Ni2LaGe2 (space group I4/mmm), (101) surface plane, terminated by Ge over Ni / r²SCAN / surface relaxation Δz of the outer Ge atoms (relative to the slab center, outward positive) 0.01 Å
α-lead dioxide (space group Pbcn), (001) surface plane, terminated by O over Pb / r²SCAN / surface relaxation Δz of the outer O atoms (relative to the slab center, outward positive) 0.06 Å
BeCd3S4 (space group I-42m), (001) surface plane, terminated by a half layer of Cd over 2 S / r²SCAN / surface relaxation Δz of the outer Cd atoms (relative to the slab center, outward positive) -1.11 Å
V4SiSe4S4 (space group F-43m), (100) surface plane, terminated by 2 Se over 2 S / r²SCAN / surface relaxation Δz of the outer Se atoms (relative to the slab center, outward positive) 0.05 Å
TlYb (space group Pm-3m), (111) surface plane, terminated by a half layer of Tl over Yb / r²SCAN / surface relaxation Δz of the outer Tl atoms (relative to the slab center, outward positive) -0.09 Å
Nb4Ta (space group I4/m), (110) surface plane, terminated by Nb over Nb and Ta / r²SCAN / surface relaxation Δz of the outer Nb atoms (relative to the slab center, outward positive) -0.21 Å
SnPdPr (space group P-62m), (10-10) surface plane, terminated by Pr over Pd / r²SCAN / surface relaxation Δz of the outer Pr atoms (relative to the slab center, outward positive) -0.18 Å
2H-molybdenum diselenide (space group P6_3/mmc), (0001) surface plane, terminated by Se over Mo / r2SCAN+rVV10 / surface relaxation Δz of the outer Se atoms (relative to the slab center, outward positive) 0.00 Å
ZnPd5P (space group P4/mmm), (100) surface plane, terminated by a half layer of Pd2Zn over Pd3P / r²SCAN / surface relaxation Δz of the outer Pd atoms (relative to the slab center, outward positive) -0.13 Å / surface relaxation Δz of the outer Zn atoms (relative to the slab center, outward positive) -0.33 Å
barium cuprate (space group Cmcm), (001) surface plane, terminated by BaCuO2 over BaCuO2, pattern: 1 of 2 that end so / r²SCAN / surface relaxation Δz of the outer Ba atoms (relative to the slab center, outward positive) 0.01 Å / surface relaxation Δz of the outer Cu atoms (relative to the slab center, outward positive) -0.13 Å
IrBiSr2O6 (space group R-3), (11-20) surface plane, terminated by O over O and O / r²SCAN / surface relaxation Δz of the outer O atoms (relative to the slab center, outward positive) -0.51 Å
Tl3Gd (space group Pm-3m), (110) surface plane, terminated by a half layer of Tl over GdTl / r²SCAN / surface relaxation Δz of the outer Tl atoms (relative to the slab center, outward positive) -0.04 Å
Sr3AsN (space group Pnma), (100) surface plane, terminated by 2 Sr over As / r2SCAN+rVV10 (remark: The ionisation energy lies outside the usual range, so it may be wrong) / surface relaxation Δz of the outer Sr atoms (relative to the slab center, outward positive) -0.30 Å
Sn2PtRuNb2 (space group I-42d), (110) surface plane, terminated by Sn2PtRuNb2 over Sn2PtRuNb2 / r²SCAN / surface relaxation Δz of the outer Nb atoms (relative to the slab center, outward positive) -0.15 Å / surface relaxation Δz of the outer Sn atoms (relative to the slab center, outward positive) 0.22 Å / surface relaxation Δz of the outer Pt atoms (relative to the slab center, outward positive) -0.14 Å / surface relaxation Δz of the outer Ru atoms (relative to the slab center, outward positive) -0.14 Å
AlZn2CuSe4 (space group I-42m), (101) surface plane, terminated by a half layer of Cu over Se / r²SCAN / surface relaxation Δz of the outer Cu atoms (relative to the slab center, outward positive) -0.99 Å
Hg3Zr (space group Pm-3m), (111) surface plane, terminated by Hg3Zr over Hg3Zr / r²SCAN / surface relaxation Δz of the outer Hg atoms (relative to the slab center, outward positive) 0.21 Å / surface relaxation Δz of the outer Zr atoms (relative to the slab center, outward positive) -0.37 Å
Sn7GeO16 (space group Immm), (010) surface, ending in 4 O over Sn7GeO8 / r²SCAN / surface relaxation Δz of the outer O atoms (relative to the slab center, outward positive) 0.04 Å
CePd2As2 (space group I4/mmm), (103) surface, ending in Pd over As / r²SCAN / surface relaxation Δz of the outer Pd atoms (relative to the slab center, outward positive) -0.60 Å
Ge2SiS4 (space group P2_1/c), (100) surface plane, terminated by Ge over S / r2SCAN+rVV10 / surface relaxation Δz of the outer Ge atoms (relative to the slab center, outward positive) -0.03 Å
Zn3CdSe4 (space group P-4m2), (001) surface plane, terminated by a half layer of Zn over Se, Zn, Se and Cd / r2SCAN+rVV10 / surface relaxation Δz of the outer Zn atoms (relative to the slab center, outward positive) -1.20 Å
rock-salt hafnium carbide (space group Fm-3m), (110) surface plane, terminated by a half layer of HfC over HfC / r²SCAN / surface relaxation Δz of the outer Hf atoms (relative to the slab center, outward positive) -0.19 Å / surface relaxation Δz of the outer C atoms (relative to the slab center, outward positive) -0.16 Å
Ce3Ni2B2N3 (space group I4/mmm), (101) surface, ending in half a plane of N over Ce and Ni / r²SCAN / surface relaxation Δz of the outer N atoms (relative to the slab center, outward positive) -0.42 Å
wurtzite GaSb (space group P63mc), (11-20) surface, ending in GaSb over GaSb / r2SCAN+rVV10 / surface relaxation Δz of the outer Ga atoms (relative to the slab center, outward positive) -0.51 Å / surface relaxation Δz of the outer Sb atoms (relative to the slab center, outward positive) 0.23 Å
manganese metavanadate (space group C2/c), (010) surface plane, terminated by 2 O over MnV2 / r2SCAN+U / surface relaxation Δz of the outer O atoms (relative to the slab center, outward positive) 0.04 Å